DFT results

- Al7P2As4Sb in R3m, at 4 gigapascals: r2SCAN meta-GGA a 3.956 Å, c-axis lattice parameter 68.03 Å, mass per unit volume 3.632 g/cc, ⟨dNN⟩ 2.400 Å, mean Al-site bond distance (CN = 4) 2.427 Å